{"compound": "NiPtCo", "space_group": "I4mm", "system": "(110) surface plane, thickness t = 7.4 Å", "method": "DFT-r2SCAN", "N(E) within ~0.2 eV of EF [states/eV per atom]": 1.021, "spin polarization near EF [%]": -57.06, "largest single-site spin moment (m_max) [μ_B]": 2.167}
{"compound": "LiZr", "space_group": "P4/nmm", "method": "DFT-r2SCAN", "N(E) within ~0.2 eV of EF [states/eV per atom]": 0.798, "Fermi velocity averaged over the Fermi surface [10⁵ m/s]": 2.625}
{"compound": "Hf3CN2", "space_group": "P-3m1", "method": "DFT-PBE", "N(E) within ~0.2 eV of EF [states/eV per atom]": 0.268, "shear modulus (VRH average) [GPa]": 177.4, "E_Hill [GPa]": 432.7, "C11 [GPa]": 487.9, "C12 [GPa]": 134.4, "C13 [GPa]": 152.4}
{"compound": "Si2CGe", "space_group": "Cm", "system": "(010) surface plane, thickness t = 5.1 Å", "method": "PBEsol+D3(BJ)", "N(E) within ~0.2 eV of EF [states/eV per atom]": 0.387}
{"compound": "NbTiSi4", "space_group": "Amm2", "method": "DFT-PBEsol", "N(E) within ~0.2 eV of EF [states/eV per atom]": 0.419}
{"compound": "Pb3CdRh2", "space_group": "Fmm2", "system": "(110) surface plane, thickness t = 5.0 Å", "method": "DFT-PBE", "N(E) within ~0.2 eV of EF [states/eV per atom]": 0.588}
{"compound": "1T-titanium diselenide", "method": "rev-vdW-DF2", "N(E) within ~0.2 eV of EF [states/eV per atom]": 0.335, "Fermi velocity averaged over the Fermi surface [10⁵ m/s]": 3.756}
{"compound": "AuInSn", "space_group": "C2/m", "system": "(001) surface, 17.4 Å film", "method": "DFT-r2SCAN", "N(E) within ~0.2 eV of EF [states/eV per atom]": 0.390}
{"compound": "Co3Ga", "space_group": "P63/mmc", "system": "(0001) surface, 8.1 Å film", "method": "DFT-r2SCAN", "N(E) within ~0.2 eV of EF [states/eV per atom]": 0.828, "spin polarization near EF [%]": -56.50, "largest single-site spin moment (m_max) [μ_B]": 1.811}
{"compound": "C49-titanium disilicide", "system": "(001) surface plane, thickness t = 3.5 Å", "method": "PW91", "N(E) within ~0.2 eV of EF [states/eV per atom]": 0.704}
{"compound": "D022 TaAl3", "space_group": "I4/mmm", "system": "(100) surface, 7.7 Å film", "method": "DFT-PBEsol", "N(E) within ~0.2 eV of EF [states/eV per atom]": 0.523}
{"compound": "NiAs", "system": "(11-20) film, about 7 Å thick, with Mn for the outermost Ni", "method": "DFT-PBEsol", "N(E) within ~0.2 eV of EF [states/eV per atom]": 0.753, "spin polarization near EF [%]": -20.43, "largest single-site spin moment (m_max) [μ_B]": 3.247}
{"compound": "Pb2CGe", "space_group": "R3m", "system": "(11-20) surface, 6.1 Å film", "method": "PBE+D3", "N(E) within ~0.2 eV of EF [states/eV per atom]": 0.325}
{"compound": "ordered NiGe0.5Si0.5", "space_group": "Pmm2", "system": "(110) surface plane, thickness t = 6.9 Å", "method": "DFT (LDA)", "N(E) within ~0.2 eV of EF [states/eV per atom]": 0.337}
{"compound": "NbTiGe2", "space_group": "Cmmm", "method": "DFT-PBEsol", "N(E) within ~0.2 eV of EF [states/eV per atom]": 0.536, "Fermi velocity averaged over the Fermi surface [10⁵ m/s]": 4.190, "shear modulus (VRH average) [GPa]": 62.85, "E_Hill [GPa]": 164.9, "Poisson's ratio (Voigt–Reuss–Hill average)": 0.312, "polycrystalline longitudinal sound velocity [km s⁻¹]": 5.567}
{"compound": "TiVO4", "space_group": "Cmmm", "system": "(010) surface, 9.8 Å film", "method": "DFT-PBEsol", "N(E) within ~0.2 eV of EF [states/eV per atom]": 0.347, "spin polarization near EF [%]": 99.14, "largest single-site spin moment (m_max) [μ_B]": 0.994}
{"compound": "Fe2MgO3", "space_group": "I4/mmm", "system": "(001) surface plane, thickness t = 19.3 Å", "method": "DFT-PBEsol", "N(E) within ~0.2 eV of EF [states/eV per atom]": 0.449, "spin polarization near EF [%]": -90.54, "largest single-site spin moment (m_max) [μ_B]": 3.364}
{"compound": "TaC (tantalum carbide)", "space_group": "F-43m", "method": "DFT-PBE", "N(E) within ~0.2 eV of EF [states/eV per atom]": 0.356, "Fermi velocity averaged over the Fermi surface [10⁵ m/s]": 7.004}
{"compound": "orthorhombic platinum monogermanide", "system": "(001) surface plane, thickness t = 12.2 Å", "method": "SCAN", "N(E) within ~0.2 eV of EF [states/eV per atom]": 0.311}
{"compound": "MoZrN2", "space_group": "P-6m2", "system": "(11-20) surface plane, thickness t = 8.9 Å", "method": "DFT-PBE", "N(E) within ~0.2 eV of EF [states/eV per atom]": 0.660}
{"compound": "LaCu2Si2", "space_group": "I4/mmm", "method": "DFT-r2SCAN", "N(E) within ~0.2 eV of EF [states/eV per atom]": 0.267}
{"compound": "3R-NbS2", "space_group": "R3m", "method": "optB88-vdW", "N(E) within ~0.2 eV of EF [states/eV per atom]": 0.916, "Fermi velocity averaged over the Fermi surface [10⁵ m/s]": 2.251}
{"compound": "CoRuSi2", "space_group": "P4/mmm", "method": "vdW-DF-cx", "N(E) within ~0.2 eV of EF [states/eV per atom]": 0.451, "Fermi velocity averaged over the Fermi surface [10⁵ m/s]": 3.911}
{"compound": "AgCoAs4", "space_group": "P21/c", "system": "(010) surface plane, thickness t = 9.0 Å", "method": "DFT-PBE", "N(E) within ~0.2 eV of EF [states/eV per atom]": 0.461}
{"compound": "CsCl-type AgLi", "system": "(110) surface plane, thickness t = 11.2 Å", "method": "rSCAN", "N(E) within ~0.2 eV of EF [states/eV per atom]": 0.295}
{"compound": "Ge2P2Te", "space_group": "P-3m1", "system": "sheet, 1L", "method": "DFT-PBEsol", "N(E) within ~0.2 eV of EF [states/eV per atom]": 0.362}
{"compound": "Al2NiNb", "space_group": "I-4m2", "system": "(100) surface plane, thickness t = 7.5 Å", "method": "DFT-PBEsol", "N(E) within ~0.2 eV of EF [states/eV per atom]": 0.893}
{"compound": "Sn2Au", "space_group": "Fm-3m", "system": "(111) surface plane, thickness t = 7.7 Å", "method": "DFT-PBEsol", "N(E) within ~0.2 eV of EF [states/eV per atom]": 0.444}
{"compound": "HfZrTi2N4", "space_group": "I4/mmm", "system": "(100) surface, 8.8 Å film", "method": "DFT-PBE", "N(E) within ~0.2 eV of EF [states/eV per atom]": 0.471}
{"compound": "Ru2ZnGe", "space_group": "P4/mmm", "system": "(110) surface, 8.4 Å film", "method": "vdW-DF-cx", "N(E) within ~0.2 eV of EF [states/eV per atom]": 1.238}
{"compound": "orthorhombic dimolybdenum carbide", "system": "(010) surface plane, thickness t = 6.1 Å", "method": "DFT-PBE", "N(E) within ~0.2 eV of EF [states/eV per atom]": 0.777}
{"compound": "D019 GaFe3", "system": "(0001) surface plane, thickness t = 8.2 Å", "method": "PW91", "N(E) within ~0.2 eV of EF [states/eV per atom]": 0.830, "spin polarization near EF [%]": -36.68, "largest single-site spin moment (m_max) [μ_B]": 2.455}